Within OFR2, Ti₈C₂N (space group C2/m, no. 12) is found to have a calculated band gap of 0.00 eV.

Within PBEsol+DMFT, Sc₂Fe₃RuC₂P₂ (space group Cm, no. 8) is found to have a calculated band gap of 0.00 eV.

Within HSE06 hybrid DFT, a (110) film of Sr4RhAg2 (about 13 Å thick (on the ordered crystal's own axes), with Ba for the outermost Sr) is found to have a calculated band gap of 0.00 eV.

Sr₃MnNi₂O₉ (space group P3̄m1, no. 164) was studied in PBEsol+DMFT, where its calculated band gap equals 0.00 eV.

A (100) slab of Ca₂Ni₂Zn (space group Immm, no. 71) (film thickness 4.1 Å) was studied in HSE03, where its calculated band gap equals 0.00 eV.

BaCuCrTeS₂ (space group P2₁/m, no. 11) was studied in MS-PBEl, where its calculated band gap equals 0.59 eV.

Within HSE06 hybrid DFT, the (11-20) surface of LiBaP (space group P63/mmc) (11.2 Å film) is found to have a calculated band gap of 1.31 eV.

Within vdW-DF-cx, a sheet of SrTl2O2 (space group R-3m) (3 layers) is found to have a calculated band gap of 1.80 eV.